Computed values

According to r²SCAN, V_{Hf}^0 in Hf2Fe3Sn (space group #194) (periodic cell with 36 atoms) (remark: doubtful) has a total spin magnetic moment of the cell of 30.02 μB.

At the r²SCAN level, V_{Ru}^0 (12-fold site) in Ru2Si (space group #12) (periodic cell with 36 atoms) shows a DOS within ~0.4 eV of EF of 0.624 states/eV per atom.

At the PET-OMat-S (machine-learned potential) level, Pt_{In}^0 in SrPtAuIn (space group #160) (32-atom supercell, referenced to the pure elements) shows a formation enthalpy of 0.37 eV.

At the AM05 level, a neutral Cu vacancy in Ca4CuGa (space group I422) (24-atom cell, from the pure elements) (remark: doubtful: it includes the strain energy of another functional's geometry) shows a formation enthalpy of 0.23 eV.

According to PET-MAD-S 1.6 (machine-learned potential), Hf substituting for Sc in rock-salt ScS (space group Fm-3m) (1 in 16) has a ΔE_sub of 1.51 eV.

At the PET-OMAD-S (machine-learned potential) level, Ta4Nb4Mo (space group #139) shows an atomic volume of 17.3 A^3/atom.

According to HSE, the RbAlSbH(11-20) surface (space group #160) (13.1-Å-thick slab) has a calculated direct gap Eg,dir of 1.829 eV.

According to HSE, Se_{Cl} in K4HClBr2 (space group #10) (substitution level 1/4) has a unit-cell parameter a of 7.905 angstrom, a cell parameter along the b axis of 4.565 angstrom, a lattice parameter c of 7.805 angstrom, an average distance from the impurity site to the 6 nearest atoms of 3.274 angstrom and a ΔV_atom/V_atom of 1.551 %.

At the r²SCAN level, Co6BSnPb (space group #216) shows a ΔEf of 0.20 eV/atom.

According to GGA-PBEsol, SrTlO2Br (space group P21/m) (remark: doubtful) has a mh* (harmonic average over directions) of 3.735 m₀.

At the DFT-LDA level, the (010) surface of Ca2YAu2AgIn3 (space group Amm2) (20.3 Å film) (remark: doubtful: it includes the strain energy of another functional's geometry) shows a γ_surf of 1.10 J/m2.

At the PBEsol+DMFT level, Co2FeAl (space group Fm-3m) shows a largest paramagnetic-state d-shell local moment at long times of 2.546 μB and a largest instantaneous d-shell magnetic moment of 2.762 μB.

According to GGA-PBEsol, Al3PAsSb (space group #20) has a lowest q = 0 optical phonon frequency ν_opt (minus sign if imaginary) of 71.23 1/cm.

At the r2SCAN+rVV10 level, the Sc5Si3(101) surface (space group #140) (7.1-Å-thick slab) shows a work function φ of 3.54 eV.

According to HSE, C_{N} (next to 1 Li, 1 Nb and 4 Sc) in LiSc2NbN4 (space group #42) (substitution level 1/16) has a ΔE_sub of 4.50 eV.

At the HISS level, Cd substituting for Ag in CrAg3Se4 (space group P-43m) (16.7% Cd) shows a total spin magnetic moment of the cell of 3.108 μB and a max. atomic spin moment ms of 2.845 μB.

At the rev-vdW-DF2 level, Zr_{Ti} in Ti3Ir2Sn3 (space group #189) (substitution level 1/9) shows a DOS within ~0.4 eV of EF of 0.722 states/eV per atom.

At the DFT-LDA level, the MnPt2Al(110) surface (space group #123) (12.1-Å-thick slab) (remark: not the ground state; doubtful: it includes the strain energy of another functional's geometry) shows a γ_surf of 2.15 J/m2.

At the GGA-PBEsol level, Ta_{Pt}^0 (site 1 of 2) in TaMoCo4Pt2 (space group #38) (32-atom supercell, referenced to the pure elements) shows a formation enthalpy of 1.41 eV.

According to GGA-PBEsol, CuAsO2 (space group #5) (remark: doubtful: two programs disagree under PBEsol) has a mh* (harmonic average over directions) of 0.875 m₀.

At the r²SCAN level, Ir_{Mg} (4-fold site) in Mg2SiO4 (space group #36) (substitution level 1/12) shows a unit-cell parameter a of 2.769 angstrom, a cell parameter along the b axis of 9.406 angstrom, a lattice parameter c of 9.527 angstrom, an average distance from the impurity site to the 4 nearest atoms of 2.052 angstrom and a ΔV_atom/V_atom of 2.216 %.

According to r²SCAN, Pd_{Pt} in Nb2Mn3Pt (space group #194) (substitution level 1/6) has a DOS within ~0.4 eV of EF of 0.912 states/eV per atom.

At the r2SCAN+rVV10 level, Sc substituting for Ge in GeBi2Te4 (space group R-3m) (1 in 4) shows a unit-cell parameter a of 4.362 angstrom, a lattice parameter c of 41.56 angstrom, an average distance from the impurity site to the 6 nearest atoms of 2.960 angstrom and a ΔV_atom/V_atom of 0.281 %.

At the r²SCAN level, pyrite-type PbO2 (space group Pa-3) shows a unit-cell parameter a of 5.367 angstrom.